Simulation summary

HSE predicts that Se on As's site next to a vacancy of Ga in zinc-blende GaAs (space group F-43m) (in its lowest form at each charge) (remark: the spin is unsure) has a Fermi level above EV at which the stable charge state changes between 0 and -1, for a hydrostatic volume change of -1.5% of 0.264 eV, a Fermi level above EV at which the stable charge state changes between 0 and -1, for a hydrostatic volume change of +1.5% of 0.278 eV, an Ev-referenced 0/-1 charge-state transition energy at +2% biaxial strain in the (001) plane, most favourable orientation of 0.151 eV, a thermodynamic transition level (0/-1) relative to the valence band maximum, uniaxial stress along [110] giving -1% strain, energetically preferred orientation of 0.204 eV and a thermodynamic transition level (0/-1) relative to the valence band maximum, uniaxial stress along [110] giving +1% strain, energetically preferred orientation of 0.250 eV.